Crystal, Symmetry, Case, Theory, Result
cobalt aluminum silicide Co2AlSi, P4/mmm, -, GAM, energy of formation -0.8 eV per atom
L12 TiPt3, Pm-3m, "+2% [111] uniaxial strain, lateral dimensions fixed", DFT-PBEsol, lowest optical phonon at the zone centre (negative if imaginary) 92.25 cm⁻¹